Q: What does r²SCAN+rVV10 give for a free-standing (001) film of 6 cation layers cut from polar orthorhombic (Pca21) Hf0.5Zr0.5O2 (polar axis c, Hf and Zr in alternate planes, with 2 × (OH⁻ added on the positive face and H⁺ added on the negative face) per 26 Å² cell, faces named by its polarization as cut) (remark: not checked against measurements; the film left that phase as it relaxed, and what it became depends on the search)?
A: The slab energy in excess of the bulk crystal and free H2O at 0 K, divided by the total area of both surfaces is 0.456 J/m² and the relative energy ΔE taking the bulk m-phase (P21/c) and isolated H2O at 0 K as zero is 164.8 meV per cation.

Task: estimate the PBEsol on r²SCAN+rVV10 geometries result for an unsupported 2-cation-layer (100) slab cleaved from ferroelectric o-HfO2 (Pca21) (polar axis c, bare) (remark: not checked against measurements; the film left that phase as it relaxed, and what it became depends on the search).
Answer: slab energy in excess of the bulk crystal divided by the total area of both surfaces 1.409 J/m², total energy relative to the bulk m-phase (P21/c) 1170.8 meV per cation and absolute difference in E_vac between the top and bottom surfaces 0.00 eV

Q: What does HSE06 on r²SCAN+rVV10 geometries give for an unsupported 8-cation-layer ZrO2 (001) slab cleaved from the centrosymmetric orthorhombic Pbcn phase (indexed on a 5.0 × 5.6 × 5.2 Å cell, bare) (remark: not checked against measurements; the Pbcn crystal isn't quite a minimum; the film left that phase as it relaxed, and what it became depends on the search)?
A: The slab energy in excess of the bulk crystal divided by the total area of both surfaces is 1.474 J/m², the total energy relative to the bulk m-phase (P21/c) is 436.8 meV per cation and the absolute difference in E_vac between the top and bottom surfaces is 0.00 eV.